r2SCAN meta-GGA predicts that the Ru5TiSi4 (101) surface (P4/mmm) (film thickness 11.5 Å) has a surface energy γ of 2.7 J/m^2. r2SCAN+SOC gives PtCuZn3Sn2 (P63/mmc) a D(E) averaged from about 0.4 eV below to about 0.4 eV above E_F of 0.241 states/eV per atom.